* decomposition of surface-bound CH2CHCCH to surface-bound CH2CHCC and hydrogen adatom on Mo(111): harmonic transition-state theory on rev-vdW-DF2 (remark: this method missed its lab check on barriers) log10 of the forward rate constant in s⁻¹ at 200 °C 10.2, log10 of the forward rate constant in s⁻¹ at 300 °C 10.8, log10 of the forward rate constant in s⁻¹ at 400 °C 11.1, log10 of the reverse reaction rate per site in s⁻¹ at unit coverages and 300 °C 5.5, log₁₀ of the surface reaction probability per collision from the gas phase at 300 °C 0.0
* the reaction Ru(cymene)(chd)* → Ru(cyclo[CH2CHCHCHCHCH])(cymene)* + H* on Ru(0001) precovered with 10.1 H per nm², 1.59 nm² cell, chd: 1,3-cyclohexadiene, cymene: p-cymene: harmonic transition-state theory on rev-vdW-DF2 (remark: this method missed its lab check on clean surfaces' barriers; the search may have missed a lower arrangement of the layer; may be too fast, as any rise to the separated fragments isn't counted) log10 of the forward rate constant in s⁻¹ at 200 °C 7.4, log10 of the forward rate constant in s⁻¹ at 300 °C 8.4, log10 of the forward rate constant in s⁻¹ at 400 °C 9.1
* conversion of adsorbed CH2CC and adsorbed oxygen into adsorbed CHCC and adsorbed OH on Ir(211): harmonic transition-state theory on optB88-vdW//rev-vdW-DF2 (remark: the same calculation in rev-vdW-DF2 missed its lab check on barriers) log10 of the site-normalized forward rate constant in s⁻¹ at unit coverages, 200 °C -7.7, log10 of the site-normalized forward rate constant in s⁻¹ at unit coverages, 300 °C -4.0, log10 of the site-normalized forward rate constant in s⁻¹ at unit coverages, 400 °C -1.4, log10 of the reverse reaction rate per site in s⁻¹ at unit coverages and 300 °C 0.8
* CH3CH2OH* → CH2CH2OH* + H* on Rh(111) precovered with 9.9 CO/nm², supercell area of 1.01 nm²: harmonic transition-state theory on RPBE//rev-vdW-DF2 (remark: the reactant is unbound in this method, so this means little) log10 of the forward rate constant in s⁻¹ at 200 °C -4.3, log10 of the forward rate constant in s⁻¹ at 300 °C -1.4, log10 of the forward rate constant in s⁻¹ at 400 °C 0.6
* the reaction MoOI3* → MoOI2* + I* on Si-terminated tetragonal MoSi2(112): harmonic transition-state theory on RPBE//rev-vdW-DF2 (remark: the saddle has no imaginary mode on a rigid slab; the barrier may be too low, as DFT didn't follow the whole path) log10 of the forward rate constant in s⁻¹ at 200 °C 9.6, log10 of the forward rate constant in s⁻¹ at 300 °C 10.1, log10 of the forward rate constant in s⁻¹ at 400 °C 10.4, log10 of the reverse reaction rate per site in s⁻¹ at unit coverages and 300 °C 4.2
* reaction Ti(N(CH3)2)(Cp)* → Ti(Cp)* + N(CH3)2* on Si/Ti-terminated C54-TiSi2(131) (axes a < b < c): harmonic transition-state theory on r2SCAN+rVV10//rev-vdW-DF2 (remark: the same calculation in rev-vdW-DF2 missed its lab check on barriers) log10 of the forward rate constant in s⁻¹ at 200 °C -2.0, log10 of the forward rate constant in s⁻¹ at 300 °C 0.8, log10 of the forward rate constant in s⁻¹ at 400 °C 2.7, log10 of the reverse reaction rate per site in s⁻¹ at unit coverages and 300 °C 6.7